Simulation summary

r2SCAN gives Y3Ag2Al9 (space group Immm) a stiffness matrix element C44 of 62.3 GPa, a stiffness matrix element C55 of 68.9 GPa and a stiffness matrix element C66 of 58.4 GPa.
r²SCAN shifted to the HSE06 gap gives Sr2YGaS5 (space group Cmc21) a refractive index n_a at 589 nm of 2.39, a refractive index n_b at 589 nm of 2.33 and a n_c(589 nm) of 2.37.
r2SCAN predicts that K2Bi2Al2O7 (space group P-3m1) has an E_above_hull of 11 meV atom⁻¹, a crystal binding energy relative to isolated atoms of 4.78 eV atom⁻¹, a density of 4.77 g/cm3 and a formation enthalpy with spin-orbit coupling of -2.158 eV atom⁻¹.
r2SCAN predicts that CaPdGa (space group P-62m) has a theoretical band gap of 0.00 eV.
r²SCAN+U gives Rb5UO5 (space group C2/m) a volume per atom of 28.1 A^3/atom.
r²SCAN+rVV10 gives AuRhBa6 (space group C2/m, No. 12) an average Ba Bader charge of 0.60 e, an average Rh Bader charge of -1.97 e and an average Au Bader charge of -1.64 e.
r2SCAN predicts that CuPd2Y (space group I4/mmm, No. 139) has a DOS at E_F of 0.28 per eV per atom.
r2SCAN gives Al2Au3Zr (space group P63/mmc, No. 194) a rigidity modulus of 41.6 GPa, an elastic modulus (E) of 114 GPa, a Poisson coefficient of 0.37, a density of 11.6 g/cm3, an inverse volume compressibility of 139 GPa and an A_U of 0.16.